[PBEsol] hydroxylated m-HfO2(001) with 7.6 bridging OH/nm², band of the Hf-Cl stretch of Cl bonded to two Hf (one mode per cell) at the reacting site after the step O-H* + HfCl4 → O-HfCl3* + HCl, A_cell = 1.1 nm² (remark: such values missed their lab check in r2SCAN+rVV10; the product may have lower forms; less sure, as it couples to atoms that were held): harmonic wavenumber = 311 cm⁻¹